Q: What does B3LYP-D4/C-PCM with no outer waters give for [As(PO4)(OH)2]2− in water (trigonal pyramidal, singlet, ligand bound by 1 phosphoryl O; ligand, in any protonation state: phosphate)?
A: The O-H bond length of the most positive H is 1.004 Å, the zero-point energy is 114.4 kJ/mol and the coordination number of As is 3.

Q: What does B3LYP-D4/C-PCM with no outer waters give for [Pt(C2H3N3)2(H2O)2]²⁺ dissolved in water (square planar, singlet, ligand bound by 2 ring N, protonated at ring N ×2; ligand, in any protonation state: 1,2,4-triazole)?
A: The O-H bond length of the most positive H is 0.975 Å, the zero-point energy is 464.3 kJ/mol and the coordination number of Pt is 4.

Q: What does B3LYP-D4/C-PCM with no outer waters give for [Zn(C10H8N2)(H2O)4]²⁺ dissolved in water (octahedral, singlet, ligand bound by 2 ring N; ligand, in any protonation state: 2,2′-bipyridine)?
A: The O-H bond length of the most positive H is 0.972 Å, the zero-point energy is 676.3 kJ/mol and the coordination number of Zn is 6.

Q: What does B3LYP-D4/C-PCM with no outer waters give for [Ge(H3SiO4)2(OH)4]2− in water (octahedral, singlet, ligand bound by 2 O, protonated at O ×6; ligand, in any protonation state: silicate)?
A: The O-H bond length of the most positive H is 0.968 Å, the zero-point energy is 396.9 kJ/mol and the coordination number of Ge is 6.

Q: What does B3LYP-D4/C-PCM with no outer waters give for [Ti(C6H5O3)(OH)(H2O)3]²⁺ dissolved in water (distorted octahedral, singlet, ligand bound by 1 carbonyl O and 1 phenolic O; ligand, in any protonation state: maltolate)?
A: The O-H bond length of the most positive H is 0.973 Å, the zero-point energy is 498.3 kJ/mol and the coordination number of Ti is 6.